Calculated properties

crystal	case	method	remark	energy required to remove the adatom from the surface to vacuum as a free atom [eV]
isolated Bi atom on W(110) with a (2×1) O superstructure (1/2 ML, triply coordinated hollow sites)	no reaction with the surface	DFT (PBEsol)	the same calculation in r2SCAN+rVV10 missed its lab check	3.34
single antimony adatom supported on monolayer SnS<sub>2</sub> in the 1T phase	no reaction with the surface	rev-vdW-DF2	the same calculation in r2SCAN+rVV10 missed its lab check	1.50